Simulation summary

transition-state theory on rev-vdW-DF2//r2SCAN+rVV10 run on non-crystalline SiO2 with 4.1 surface OH groups per square nanometer, reaction Mo(CO)6 → Mo(CO)5* + CO at a full inhibitor layer of methanesulfonic acid (bound by MeSO3H + OH* → CH3SO3* + H2O; 3.4 per nm²), at a gas pressure of 10 Pa, in a 1.45 nm² simulation cell (remark: not checked against measurements; one patch of a glass that a learned potential made; the slab has a lower form; with estimated vibrations) finished: log10 of the rate constant from the adsorbed state in s⁻¹ at 250 °C = -8.5
transition-state theory on HSE06-D3(BJ)//r2SCAN+rVV10 run on amorphous Si3N4 with 4.3 NH2 and 4.3 NH per nm², reaction [C2H3O2]* + TiCl4 → Cl* + [C2H3O2]TiCl3 at a full inhibitor layer of acetic acid (bound by AcOH + NH2* → C2H3O2* + NH3; 4.3 per nm²), 1.16 nm² cell, gas at 10 Pa (remark: not checked against measurements; its edge-sharing tetrahedra may be unusually reactive; one patch of a glass that a learned potential made; the slab has a lower form; with estimated vibrations) finished: log10 of the rate constant from the adsorbed state in s⁻¹ at 250 °C = -4.1
transition-state theory on rev-vdW-DF2//r2SCAN+rVV10 run on bare (0001) face of ruthenium, reaction [C4H9S]* + Ru(tmm)(CO)3 → [C4H9S]Ru(tmm)(CO)2* + CO (Ru(tmm)(CO)3 = tricarbonyl(trimethylenemethane)ruthenium) at a full inhibitor layer of butanethiol (bound by BuSH → C4H9S* + ½ H2; 5.7 per nm²), at a gas pressure of 10 Pa, in a 1.57 nm² simulation cell (remark: not checked against measurements; from a constrained structure, not a true saddle; with estimated vibrations) finished: log10 of the rate constant from the adsorbed state in s⁻¹ at 250 °C = -52.6
transition-state theory on optB88-vdW//r2SCAN+rVV10 run on non-crystalline Al2O3 with 7.2 surface OH groups per square nanometer, reaction [C5H7O2]* + MoO2Cl2 → Cl* + [C5H7O2]MoO2Cl* at a full inhibitor layer of acetylacetone (enol) (bound by Hacac + OH* → C5H7O2* + H2O; 3.6 per nm²), at a gas pressure of 10 Pa, in a 1.11 nm² simulation cell (remark: not checked against measurements; from a constrained structure, not a true saddle; one patch of a glass that a learned potential made; the slab has a lower form; with estimated vibrations) finished: log10 of the rate constant from the adsorbed state in s⁻¹ at 400 °C = 3.3
transition-state theory on HSE06-D3(BJ)//r2SCAN+rVV10 run on non-crystalline HfO2 with 6.7 surface OH groups per square nanometer, reaction O-H* + HfCpCl3 → O-HfCl3* + CpH (HfCpCl3 = trichloro(cyclopentadienyl)hafnium) at a full inhibitor layer of bis(dimethylamino)dimethylsilane (bound by SiMe2(NMe2)2 + H* → SiC4H12N* + C2H7N; 1.7 per nm²), at a gas pressure of 10 Pa, in a 1.19 nm² simulation cell (remark: not checked against measurements; one patch of a glass that a learned potential made; with estimated vibrations) finished: log10 of the rate constant from the adsorbed state in s⁻¹ at 250 °C = 0.0
transition-state theory on rev-vdW-DF2//r2SCAN+rVV10 run on bare (110) face of tungsten, reaction WOCl4 → WOCl3* + Cl* at a full inhibitor layer of butanethiol (bound by BuSH → C4H9* + S* + ½ H2; 2.7 per nm²), less one molecule per cell,, at a gas pressure of 10 Pa, in a 1.48 nm² simulation cell (remark: not checked against measurements; an unconfirmed saddle; with estimated vibrations) finished: log10 of the rate constant from the adsorbed state in s⁻¹ at 400 °C = 12.4